Within ωB97X-D3(BJ), gaseous Ta(NH2)3⁻ (doublet, anion of: triamidotantalum) (remark: more diffuse functions might bind the anion more; the ion is at best metastable) is found to have a ZPE correction of 1.956 eV.

Within ωB97X-D3(BJ), gaseous InHI2⁺ (doublet, cation of: hydridodiiodoindium) is found to have a ZPE correction of 0.205 eV.

gaseous CuCl (name: copper monochloride) was studied in ωB97X-D3(BJ), where its ZPE correction equals 0.025 eV and its harmonic frequency ω<sub>e</sub> equals 400 cm⁻¹.

gaseous SbF2⁺ (singlet, cation of: antimony difluoride) was studied in ωB97X-D3(BJ), where its ZPE correction equals 0.107 eV.

gaseous BI⁻ (doublet, anion of: boron monoiodide) was studied in ωB97X-D3(BJ), where its ZPE correction equals 0.021 eV and its harmonic frequency ω<sub>e</sub> equals 335 cm⁻¹.

Within ωB97X-D3(BJ), gaseous BaO (name: barium monoxide) is found to have a ZPE correction of 0.044 eV and a harmonic frequency ω<sub>e</sub> of 715 cm⁻¹.

gaseous Si(O)HBr⁻ (doublet, anion of: bromohydridooxosilicon) was studied in ωB97X-D3(BJ), where its ZPE correction equals 0.312 eV.

gaseous InMe2(tBu)⁻ (doublet, anion of: (tert-butyl)dimethylindium) was studied in ωB97X-D3(BJ), where its ZPE correction equals 5.138 eV.

Within ωB97X-D3(BJ), gaseous Ti(NH2)(NMe2)2 (name: amidobis(dimethylamido)titanium) is found to have a ZPE correction of 5.122 eV.

gaseous BeBr2⁻ (doublet, anion of: beryllium dibromide) was studied in ωB97X-D3(BJ), where its ZPE correction equals 0.072 eV.

gaseous CO2⁺ (doublet, cation of: carbon dioxide) was studied in ωB97X-D3(BJ), where its ZPE correction equals 0.226 eV.

gaseous Zn(CH2SiMe3)Cl⁺ (doublet, cation of: chloro(trimethylsilylmethyl)zinc) was studied in ωB97X-D3(BJ), where its ZPE correction equals 3.742 eV.

Within ωB97X-D3(BJ), gaseous SiI(OMe) (name: iodo(methoxo)silicon) is found to have a ZPE correction of 1.192 eV, a minimum harmonic frequency ω<sub>min</sub> of 45 cm⁻¹ and a highest harmonic frequency of 3156 cm⁻¹.

gaseous Ta(NtBu)F2⁻ (singlet, anion of: (tert-butylimido)difluorotantalum) was studied in ωB97X-D3(BJ), where its ZPE correction equals 3.526 eV.

gaseous HfCl3(OEt)⁺ (doublet, cation of: trichloro(ethoxo)hafnium) was studied in ωB97X-D3(BJ), where its ZPE correction equals 1.894 eV.

gaseous InMe2(NHMe) (name: dimethyl(methylamido)indium) was studied in ωB97X-D3(BJ), where its ZPE correction equals 3.394 eV.

gaseous SiMe2(nPr)⁺ (singlet, cation of: dimethyl(propyl)silicon) was studied in ωB97X-D3(BJ), where its ZPE correction equals 4.585 eV.

gaseous SnMe3(CF3)⁻ (doublet, anion of: trimethyl(trifluoromethyl)tin) was studied in ωB97X-D3(BJ) (remark: the ion is at best metastable), where its ZPE correction equals 3.210 eV.

gaseous SiMe2(OiPr) (name: isopropoxodimethylsilicon) was studied in ωB97X-D3(BJ), where its ZPE correction equals 4.714 eV.

gaseous W(CO)(NH3)⁺ (sextet, cation of: ammine(carbonyl)tungsten) was studied in ωB97X-D3(BJ), where its ZPE correction equals 1.263 eV, its minimum harmonic frequency ω<sub>min</sub> equals 75 cm⁻¹ and its highest harmonic frequency equals 3542 cm⁻¹.

Within ωB97X-D3(BJ), gaseous ZrH2Cl⁻ (triplet, anion of: chlorodihydridozirconium) (remark: a ground state's spin is unsure) is found to have a ZPE correction of 0.240 eV.

gaseous Ni(CO)3(PF3) (name: tricarbonyl(trifluorophosphine)nickel) was studied in ωB97X-D3(BJ), where its ZPE correction equals 0.943 eV.

gaseous RhF2Cl (name: chlorodifluororhodium) was studied in ωB97X-D3(BJ), where its ZPE correction equals 0.143 eV.

gaseous SeEtF⁻ (doublet, anion of: ethylfluoroselenium) was studied in ωB97X-D3(BJ), where its ZPE correction equals 1.815 eV.

Within ωB97X-D3(BJ), gaseous MoO2(NEtMe) (name: (ethylmethylamido)dioxomolybdenum) is found to have a ZPE correction of 3.203 eV.

gaseous ScBr3⁻ (doublet, anion of: scandium tribromide) was studied in ωB97X-D3(BJ), where its ZPE correction equals 0.061 eV.

gaseous GeH2(OMe2) (name: (dimethyl ether)dihydridogermanium) was studied in ωB97X-D3(BJ), where its ZPE correction equals 2.624 eV.

gaseous Te(NMe2) (name: (dimethylamido)tellurium) was studied in ωB97X-D3(BJ), where its ZPE correction equals 2.233 eV.

Within ωB97X-D3(BJ), gaseous SnHCl3 (name: trichlorohydridotin) is found to have a ZPE correction of 0.296 eV, a minimum harmonic frequency ω<sub>min</sub> of 111 cm⁻¹ and a highest harmonic frequency of 2059 cm⁻¹.

Within ωB97X-D3(BJ), gaseous SnHMe⁻ (doublet, anion of: hydrido(methyl)tin) is found to have a ZPE correction of 1.074 eV, a minimum harmonic frequency ω<sub>min</sub> of 152 cm⁻¹ and a highest harmonic frequency of 3104 cm⁻¹.

Within ωB97X-D3(BJ), gaseous AlBr3⁻ (doublet, anion of: aluminium tribromide) is found to have a ZPE correction of 0.083 eV.

gaseous AlF(OH)⁻ (singlet, anion of: fluoro(hydroxo)aluminium) was studied in ωB97X-D3(BJ), where its ZPE correction equals 0.405 eV.